Relaxed structures from a DFT study of Ni2Al3 (P-3m1); D513 structure, in tension along [10-10]

They can include metastable forms, forms that only their symmetry keeps from distorting, and reference structures, such as a clean host or a free molecule. Many lattices were held, and may come from another functional.

The crystal (Ni2Al3), relaxed in r2SCAN with its tensile strain held at 1% and its other strains free:
{"group": "C2/m", "cell": {"a": 7.001, "b": 3.99, "c": 4.854, "beta": 90.0}, "sites": [["Al", "2a", 0, 0, 0], ["Al", "4i", 0.1658, 0.5, 0.3518], ["Ni", "4i", 0.167, 0.5, 0.8541]]}

The crystal (Ni2Al3), relaxed in r2SCAN with its tensile strain held at 2.5% and its other strains free:
{"group": "C2/m", "cell": {"a": 7.105, "b": 3.972, "c": 4.844, "beta": 90.0}, "sites": [["Al", "2a", 0, 0, 0], ["Al", "4i", 0.1646, 0.5, 0.648], ["Ni", "4i", 0.1674, 0.5, 0.1456]]}

The crystal (Ni2Al3), relaxed in r2SCAN with its tensile strain held at 5% and its other strains free:
{"group": "C2/m", "cell": {"a": 7.278, "b": 3.941, "c": 4.832, "beta": 90.04}, "sites": [["Al", "2a", 0, 0, 0], ["Al", "4i", 0.1628, 0.5, 0.6476], ["Ni", "4i", 0.168, 0.5, 0.1453]]}

The crystal (Ni2Al3), relaxed in r2SCAN with its tensile strain held at 7.5% and its other strains free:
{"group": "C2/m", "cell": {"a": 7.452, "b": 3.906, "c": 4.821, "beta": 90.12}, "sites": [["Al", "2a", 0, 0, 0], ["Al", "4i", 0.1613, 0.5, 0.6468], ["Ni", "4i", 0.1686, 0.5, 0.145]]}

The crystal (Ni2Al3), relaxed in r2SCAN with its tensile strain held at 10% and its other strains free:
{"group": "C2/m", "cell": {"a": 7.625, "b": 3.867, "c": 4.814, "beta": 90.25}, "sites": [["Al", "2a", 0, 0, 0], ["Al", "4i", 0.1599, 0.5, 0.6459], ["Ni", "4i", 0.1693, 0.5, 0.1447]]}

The crystal (Ni2Al3), relaxed in r2SCAN with its tensile strain held at 12.5% and its other strains free:
{"group": "C2/m", "cell": {"a": 7.798, "b": 3.822, "c": 4.813, "beta": 90.5}, "sites": [["Al", "2a", 0, 0, 0], ["Al", "4i", 0.1586, 0.5, 0.6448], ["Ni", "4i", 0.17, 0.5, 0.1445]]}

The crystal (Ni2Al3), relaxed in r2SCAN with its tensile strain held at 15% and its other strains free:
{"group": "C2/m", "cell": {"a": 7.971, "b": 3.779, "c": 4.807, "beta": 90.72}, "sites": [["Al", "2a", 0, 0, 0], ["Al", "4i", 0.1579, 0.5, 0.6434], ["Ni", "4i", 0.1704, 0.5, 0.1442]]}

The crystal (Ni2Al3), relaxed in r2SCAN with its tensile strain held at 20% and its other strains free:
{"group": "C2/m", "cell": {"a": 8.318, "b": 3.672, "c": 4.81, "beta": 91.53}, "sites": [["Al", "2a", 0, 0, 0], ["Al", "4i", 0.1569, 0.5, 0.6407], ["Ni", "4i", 0.1723, 0.5, 0.1434]]}

The crystal (Ni2Al3), relaxed in r2SCAN with its tensile strain held at 22.5% and its other strains free:
{"group": "C2/m", "cell": {"a": 8.491, "b": 3.605, "c": 4.817, "beta": 91.96}, "sites": [["Al", "2a", 0, 0, 0], ["Al", "4i", 0.1556, 0.5, 0.6385], ["Ni", "4i", 0.1743, 0.5, 0.1431]]}

The crystal (Ni2Al3), relaxed in r2SCAN with its tensile strain held at 17.5% and its other strains free:
{"group": "C2/m", "cell": {"a": 8.145, "b": 3.73, "c": 4.806, "beta": 91.08}, "sites": [["Al", "2a", 0, 0, 0], ["Al", "4i", 0.1572, 0.5, 0.6421], ["Ni", "4i", 0.1718, 0.5, 0.1438]]}

The crystal (Ni2Al3), relaxed in PBEsol with its tensile strain held at 1% and its other strains free:
{"group": "C2/m", "cell": {"a": 7.005, "b": 3.992, "c": 4.858, "beta": 90.0}, "sites": [["Al", "2a", 0, 0, 0], ["Al", "4i", 0.1658, 0.5, 0.6477], ["Ni", "4i", 0.167, 0.5, 0.1455]]}

The crystal (Ni2Al3), relaxed in PBEsol with its tensile strain held at 2.5% and its other strains free:
{"group": "C2/m", "cell": {"a": 7.109, "b": 3.973, "c": 4.848, "beta": 90.01}, "sites": [["Al", "2a", 0, 0, 0], ["Al", "4i", 0.1645, 0.5, 0.6475], ["Ni", "4i", 0.1675, 0.5, 0.1452]]}

The crystal (Ni2Al3), relaxed in PBEsol with its tensile strain held at 5% and its other strains free:
{"group": "C2/m", "cell": {"a": 7.282, "b": 3.939, "c": 4.835, "beta": 90.04}, "sites": [["Al", "2a", 0, 0, 0], ["Al", "4i", 0.1625, 0.5, 0.647], ["Ni", "4i", 0.1684, 0.5, 0.1448]]}

The crystal (Ni2Al3), relaxed in PBEsol with its tensile strain held at 7.5% and its other strains free:
{"group": "C2/m", "cell": {"a": 7.455, "b": 3.901, "c": 4.825, "beta": 90.15}, "sites": [["Al", "2a", 0, 0, 0], ["Al", "4i", 0.1607, 0.5, 0.6462], ["Ni", "4i", 0.1691, 0.5, 0.1446]]}

The crystal (Ni2Al3), relaxed in PBEsol with its tensile strain held at 10% and its other strains free:
{"group": "C2/m", "cell": {"a": 7.629, "b": 3.859, "c": 4.819, "beta": 90.32}, "sites": [["Al", "2a", 0, 0, 0], ["Al", "4i", 0.1591, 0.5, 0.6453], ["Ni", "4i", 0.1702, 0.5, 0.1443]]}

The crystal (Ni2Al3), relaxed in PBEsol with its tensile strain held at 12.5% and its other strains free:
{"group": "C2/m", "cell": {"a": 7.802, "b": 3.816, "c": 4.815, "beta": 90.55}, "sites": [["Al", "2a", 0, 0, 0], ["Al", "4i", 0.1579, 0.5, 0.644], ["Ni", "4i", 0.1713, 0.5, 0.1439]]}

The crystal (Ni2Al3), relaxed in PBEsol with its tensile strain held at 15% and its other strains free:
{"group": "C2/m", "cell": {"a": 7.976, "b": 3.771, "c": 4.809, "beta": 90.87}, "sites": [["Al", "2a", 0, 0, 0], ["Al", "4i", 0.157, 0.5, 0.6426], ["Ni", "4i", 0.1726, 0.5, 0.1433]]}

The crystal (Ni2Al3), relaxed in PBEsol with its tensile strain held at 20% and its other strains free:
{"group": "C2/m", "cell": {"a": 8.322, "b": 3.647, "c": 4.818, "beta": 91.67}, "sites": [["Al", "2a", 0, 0, 0], ["Al", "4i", 0.1549, 0.5, 0.6388], ["Ni", "4i", 0.1754, 0.5, 0.1427]]}

The crystal (Ni2Al3), relaxed in PBEsol with its tensile strain held at 17.5% and its other strains free:
{"group": "C2/m", "cell": {"a": 8.149, "b": 3.711, "c": 4.812, "beta": 91.2}, "sites": [["Al", "2a", 0, 0, 0], ["Al", "4i", 0.1559, 0.5, 0.6408], ["Ni", "4i", 0.1741, 0.5, 0.1431]]}

The crystal (Ni2Al3), relaxed in PBEsol with its tensile strain held at 22.5% and its other strains free:
{"group": "C2/m", "cell": {"a": 8.496, "b": 3.579, "c": 4.825, "beta": 92.32}, "sites": [["Al", "2a", 0, 0, 0], ["Al", "4i", 0.1541, 0.5, 0.6364], ["Ni", "4i", 0.177, 0.5, 0.142]]}

The crystal (Ni2Al3), relaxed in RPBE with its tensile strain held at 1% and its other strains free:
{"group": "C2/m", "cell": {"a": 7.124, "b": 4.06, "c": 4.936, "beta": 90.01}, "sites": [["Al", "2a", 0, 0, 0], ["Al", "4i", 0.1658, 0.5, 0.3527], ["Ni", "4i", 0.167, 0.5, 0.8534]]}

The crystal (Ni2Al3), relaxed in RPBE with its tensile strain held at 2.5% and its other strains free:
{"group": "C2/m", "cell": {"a": 7.23, "b": 4.041, "c": 4.926, "beta": 90.02}, "sites": [["Al", "2a", 0, 0, 0], ["Al", "4i", 0.1645, 0.5, 0.3529], ["Ni", "4i", 0.1675, 0.5, 0.8538]]}

The crystal (Ni2Al3), relaxed in RPBE with its tensile strain held at 5% and its other strains free:
{"group": "C2/m", "cell": {"a": 7.406, "b": 4.008, "c": 4.914, "beta": 90.01}, "sites": [["Al", "2a", 0, 0, 0], ["Al", "4i", 0.1626, 0.5, 0.3534], ["Ni", "4i", 0.1681, 0.5, 0.854]]}

The crystal (Ni2Al3), relaxed in RPBE with its tensile strain held at 7.5% and its other strains free:
{"group": "C2/m", "cell": {"a": 7.582, "b": 3.97, "c": 4.905, "beta": 90.04}, "sites": [["Al", "2a", 0, 0, 0], ["Al", "4i", 0.1607, 0.5, 0.646], ["Ni", "4i", 0.1688, 0.5, 0.1457]]}

The crystal (Ni2Al3), relaxed in RPBE with its tensile strain held at 10% and its other strains free:
{"group": "C2/m", "cell": {"a": 7.759, "b": 3.928, "c": 4.898, "beta": 90.17}, "sites": [["Al", "2a", 0, 0, 0], ["Al", "4i", 0.1592, 0.5, 0.6451], ["Ni", "4i", 0.1697, 0.5, 0.1454]]}

The crystal (Ni2Al3), relaxed in RPBE with its tensile strain held at 12.5% and its other strains free:
{"group": "C2/m", "cell": {"a": 7.935, "b": 3.88, "c": 4.894, "beta": 90.43}, "sites": [["Al", "2a", 0, 0, 0], ["Al", "4i", 0.1577, 0.5, 0.6438], ["Ni", "4i", 0.1709, 0.5, 0.1449]]}

The crystal (Ni2Al3), relaxed in RPBE with its tensile strain held at 15% and its other strains free:
{"group": "C2/m", "cell": {"a": 8.111, "b": 3.838, "c": 4.89, "beta": 90.62}, "sites": [["Al", "2a", 0, 0, 0], ["Al", "4i", 0.1571, 0.5, 0.6422], ["Ni", "4i", 0.1716, 0.5, 0.1444]]}

The crystal (Ni2Al3), relaxed in RPBE with its tensile strain held at 20% and its other strains free:
{"group": "C2/m", "cell": {"a": 8.464, "b": 3.724, "c": 4.894, "beta": 91.45}, "sites": [["Al", "2a", 0, 0, 0], ["Al", "4i", 0.1553, 0.5, 0.6396], ["Ni", "4i", 0.1731, 0.5, 0.1438]]}

The crystal (Ni2Al3), relaxed in RPBE with its tensile strain held at 22.5% and its other strains free:
{"group": "C2/m", "cell": {"a": 8.64, "b": 3.656, "c": 4.9, "beta": 92.08}, "sites": [["Al", "2a", 0, 0, 0], ["Al", "4i", 0.1547, 0.5, 0.6372], ["Ni", "4i", 0.1747, 0.5, 0.1432]]}

The crystal (Ni2Al3), relaxed in RPBE with its tensile strain held at 17.5% and its other strains free:
{"group": "C2/m", "cell": {"a": 8.288, "b": 3.784, "c": 4.89, "beta": 90.97}, "sites": [["Al", "2c", 0, 0, 0.5], ["Al", "4i", 0.156, 0.5, 0.141], ["Ni", "4i", 0.1725, 0.5, 0.6442]]}
